Computed values

Compound  Symmetry  Case  Functional  Result
CsSc(SH)4  No. 82  -  HSE06  calculated minimum direct band gap 4.78 eV
Th3Ni2CuIn3  P-62m  -  r2SCAN  theoretical density 10.34 g/cm³; decomposition energy (negative if stable) 3 meV per atom; cohesive energy 4.72 eV atom⁻¹; density of states at the Fermi level 0.58 per eV per atom
intermetallic LaNi3Al2  No. 191  -  r2SCAN  magnetic moment 0.0 μ_B/atom
MnAlSi (manganese aluminum silicide)  No. 123  spin-restricted  r2SCAN  ΔE_f -0.2 eV atom⁻¹
NaCaAs (sodium calcium arsenide)  No. 62  -  r2SCAN+rVV10  mean atomic volume 24 Å3/atom
Ca4PtP2  R-3m  -  HSE06  magnetic moment 0.0 μ_B/atom
Na3AgO (sodium silver oxide)  No. 221  -  r2SCAN  magnetic moment 0.0 μ_B/atom
Ca2ThI6 (calcium thorium iodide)  No. 11  -  HSE06  calculated energy band gap 0.8 eV
Na2HgGeTe4  I-42m  -  HSEsol  ΔE_f -0.5 eV atom⁻¹
intermetallic TaFe2  No. 227  -  r2SCAN  mean atomic volume 13 Å3/atom
Rb2K2O(O2)  No. 12  -  HSE06  calculated energy band gap 3.0 eV
intermetallic Fe4Co2IrPt  No. 123  -  r2SCAN  magnetic moment 2.3 μ_B/atom
K2S2 (potassium sulfide)  No. 189  -  DD-r2SCANH  DD-r²SCANH E_g(min. direct) − E_g(fundamental) 0.41 eV
epsilon-NbN  No. 194  -  r2SCAN  magnetic moment 0.0 μ_B/atom
alpha-MgH2  No. 136  -  r2SCANh  calculated energy band gap 5.0 eV
Li3RuO4 (lithium ruthenium oxide)  No. 91  -  r2SCAN  magnetic moment 0.0 μ_B/atom
Zr2RuI2 (zirconium ruthenium iodide)  No. 166  -  r2SCAN+rVV10  mean atomic volume 27 Å3/atom
RbFeSiO4  No. 173  -  r2SCAN+U  largest atomic magnetic moment 3.82 μ_B; magnetization 0.00 T; energetic preference for ferromagnetism over the lowest-lying alternative ordering -9 meV per magnetic atom
Ni4TeO8  No. 2  -  r2SCAN+U  ΔE_f -1.1 eV atom⁻¹
Ti3Rh2IrAs3 (titanium rhodium iridium arsenide)  No. 156  -  r2SCAN  mean atomic volume 17 Å3/atom
NiMnSbO6  P42nm  -  r2SCAN  mean atomic volume 10 Å3/atom
intermetallic ThMgAl  No. 139  -  r2SCAN  G-modulus 42.5 GPa; elastic modulus (E) 105 GPa
intermetallic SmPdSn  No. 189  -  PBE  ΔE_f -0.9 eV atom⁻¹
intermetallic Ni7Be3Zn2  No. 123  -  r2SCAN  G-modulus 91 GPa; elastic modulus (E) 237 GPa